Computed values

[PBEsol] Mn2Ga5 intermetallic (#127), (100) face, 4.3 Å thick film: electron work function = 4.38 eV
[HSE06] dicobalt nitride (Co2N), slab cut parallel to the (100) plane, around 8 Å in thickness: electron work function = 4.62 eV
[r2SCAN] niobium rhodium arsenide (NbRhAs2) (#62), (001) face, 12.7 Å thick film: electron work function = 4.58 eV
[PBEsol] FeCo2B, (010) film, about 10 Å thick: electron work function = 4.33 eV
[PBEsol] lanthanum vanadium nitride (LaVN2) (#152), (10-10) face, 6.4 Å thick film: electron work function = 3.44 eV
[PBEsol] Ta2Pd intermetallic (#69), (001) face, 12.8 Å thick film: electron work function = 5.07 eV
[PBEsol] zirconium nickel phosphide (ZrNi4P2) (#136), (001) face, 5.3 Å thick film: electron work function = 4.54 eV
[HSE06] Rh8Pt intermetallic, slab cut parallel to the (110) plane, ~11 Å thick ({100} of the parent cubic lattice), outermost Rh replaced by Ir: electron work function = 5.88 eV
[HSE06] BaSnCuSe3, (001) film, about 9 Å thick (on the ordered crystal's own axes): electron work function = 4.92 eV
[LDA] SrCa2Ir intermetallic (#63), (001) face, 18.4 Å thick film: electron work function = 2.90 eV
[rVV10] tantalum tungsten selenide (TaWSe4) (#51), two-dimensional crystal, 2 layers thick: electron work function = 5.45 eV
[PBEsol] lanthanum nickel oxide (LaNiO3) (#15), (010) face, 10.9 Å thick film: electron work function = 5.53 eV
[TM] MnNi2Al3 intermetallic, slab cut parallel to the (110) plane, around 8 Å in thickness: electron work function = 4.76 eV
[rMS-RPBEl] Pt6Ni2Al intermetallic, slab cut parallel to the (001) plane, roughly 8 angstroms thick, using the ordered phase's crystallographic axes (remark: doubtful): electron work function = 5.05 eV
[HSEsol] cobalt silicide (Co3Si) (#59), (100) face, 4.0 Å thick film (remark: doubtful): electron work function = 4.62 eV
[HSE12s] RuCoGa2 intermetallic (#225), (110) face, 10.3 Å thick film: electron work function = 4.65 eV
[BLYP] MgMnAu2 (P4/mmm), (110) surface, 4.5 Å film: electron work function = 3.37 eV
[LDA] Nb5Al intermetallic (#65), (010) face, 13.6 Å thick film: electron work function = 4.41 eV
[r2SCAN] LaGa3 intermetallic (#12), (001) face, 20.8 Å thick film: electron work function = 3.93 eV
[MS-B86bl] strontium zinc germanide (SrZn2Ge2) (#129), (100) face, 8.7 Å thick film: electron work function = 3.59 eV
[r2SCAN] Sc2BiSbO8 (100) surface (#65), 10.0 Å thick film: electron work function = 7.47 eV
[r2SCAN] HfTi2Al4 intermetallic (#139), (101) face, 8.3 Å thick film: electron work function = 4.44 eV
[PBEsol] AgIn8 (I4/mmm), (100) surface, 9.8 Å film: electron work function = 3.91 eV
[LDA] CaY8 intermetallic (#139), (110) face, 15.0 Å thick film: electron work function = 2.21 eV